{"formula": "Au₄Am", "sg": "I4/mmm", "xc": "DFT (r2SCAN)", "total magnetic moment per atom [Bohr magnetons per atom]": 0.00}
{"formula": "PuTlNa₂Cl₈", "sg": "P2/m", "xc": "r2SCAN+rVV10", "total magnetic moment per atom [Bohr magnetons per atom]": 0.00}
{"formula": "Ir₃NiLa₂P₄", "sg": "P4̄m2", "xc": "DFT (r2SCAN)", "total magnetic moment per atom [Bohr magnetons per atom]": 0.10}
{"formula": "IrMnZnO₆", "sg": "P3̄1c", "xc": "r2SCAN+U", "total magnetic moment per atom [Bohr magnetons per atom]": 0.00}
{"formula": "LiBa3RhO6", "sg": "C2/c", "xc": "DFT (r2SCAN)", "total magnetic moment per atom [Bohr magnetons per atom]": 0.18}
{"formula": "FeKP₂O₇", "sg": "P2₁/c", "xc": "r2SCAN+U", "total magnetic moment per atom [Bohr magnetons per atom]": 0.00}
{"formula": "Ir₂Ti₂Sc", "sg": "Cmcm", "xc": "DFT (r2SCAN)", "total magnetic moment per atom [Bohr magnetons per atom]": 0.09}
{"formula": "Al₃CuLi₄O₈", "sg": "R3̄m", "xc": "DFT (r2SCAN)", "total magnetic moment per atom [Bohr magnetons per atom]": 0.00}
{"formula": "MnCa₆N₅", "sg": "P6₃/mcm", "xc": "DFT (r2SCAN)", "total magnetic moment per atom [Bohr magnetons per atom]": 0.00}
{"formula": "GaCoSc₂Se", "sg": "P4/nmm", "xc": "DFT (r2SCAN)", "total magnetic moment per atom [Bohr magnetons per atom]": 0.00}
{"formula": "PaK₂S₃", "sg": "C2/m", "xc": "r2SCAN+rVV10", "total magnetic moment per atom [Bohr magnetons per atom]": 0.00}
{"formula": "Na-ordered P2-NaCo2O4", "sg": "Pmmn", "xc": "r2SCAN+U", "total magnetic moment per atom [Bohr magnetons per atom]": 0.00}
{"formula": "RbV₂P₃O₁₂", "sg": "C2", "xc": "r2SCAN+U", "total magnetic moment per atom [Bohr magnetons per atom]": 0.11}
{"formula": "VSrCsI₆", "sg": "C2", "xc": "r2SCAN+U+rVV10", "total magnetic moment per atom [Bohr magnetons per atom]": 0.22}
{"formula": "Cu₂PbCaF₈", "sg": "I4̄", "xc": "DFT (r2SCAN)", "total magnetic moment per atom [Bohr magnetons per atom]": 0.00}
{"formula": "PbNa₂RbF₈", "sg": "P2/m", "xc": "DFT (r2SCAN)", "total magnetic moment per atom [Bohr magnetons per atom]": 0.00}
{"formula": "Mg6VO8", "sg": "Fm-3m", "xc": "r2SCAN+U", "total magnetic moment per atom [Bohr magnetons per atom]": 0.07}
{"formula": "NpSb₃S₆", "sg": "P2₁/m", "xc": "r2SCAN+rVV10", "total magnetic moment per atom [Bohr magnetons per atom]": 0.00}
{"formula": "PuTh₃Ca₄N₈", "sg": "R3̄m", "xc": "DFT (r2SCAN)", "total magnetic moment per atom [Bohr magnetons per atom]": 0.25}
{"formula": "Co4InAs3", "sg": "Imm2", "xc": "DFT (r2SCAN)", "total magnetic moment per atom [Bohr magnetons per atom]": 0.00}
{"formula": "Ir₆FeTi", "sg": "P4/mmm", "xc": "DFT (r2SCAN)", "total magnetic moment per atom [Bohr magnetons per atom]": 0.00}
{"formula": "Pb₃U", "sg": "Pm3̄m", "xc": "DFT (r2SCAN)", "total magnetic moment per atom [Bohr magnetons per atom]": 0.00}
{"formula": "VRbSe₂", "sg": "Fddd", "xc": "r2SCAN+rVV10", "total magnetic moment per atom [Bohr magnetons per atom]": 0.00}
{"formula": "VNb₅Fe₂Se₂₀", "sg": "Pm", "xc": "r2SCAN+rVV10", "total magnetic moment per atom [Bohr magnetons per atom]": 0.00}